Calculated properties

WZr$_2$S$_2$Se$_4$ (P3m1, trigonal)
functional: r2SCAN+rVV10
remark: without LO-TO splitting
highest optical phonon frequency at Γ: 340 1/cm

C3GeNbSi2Sn (Cm), in the unit cell of GePbSi2C3Sn
functional: r2SCAN meta-GGA
remark: without LO-TO splitting
highest optical phonon frequency at Γ: 648 1/cm

GaMn$_4$C (I422, tetragonal)
functional: HSE06 hybrid DFT
remark: not the ground state; doubtful; without LO-TO splitting
highest optical phonon frequency at Γ: 567 1/cm

ordered Sn$_{0.5}$Ge$_{2.5}$N$_4$ (F$\bar{4}$3m, cubic)
functional: DFT (PBEsol)
remark: without LO-TO splitting
highest optical phonon frequency at Γ: 880 1/cm